DFT results

SiCl$_{2}$I$_{2}$(ads) on TaSi$_{2}$(10-12) with Si termination
functional: detailed balance with unit sticking on optB88-vdW//rev-vdW-DF2
remark: the same calculation in rev-vdW-DF2 missed its lab check on binding energies
log10 of the desorption rate constant in s⁻¹ at 200 °C: 10.8
log10 of the desorption rate constant in s⁻¹ at 300 °C: 11.8
log10 of the desorption rate constant in s⁻¹ at 400 °C: 12.5